Simulation summary

Tl3NpSb3Se8 in R-3m was studied in r2SCAN+rVV10, where its electron mass (in the ab plane) equals 0.21 m_e and its electron mass (along c) equals 0.17 m_e.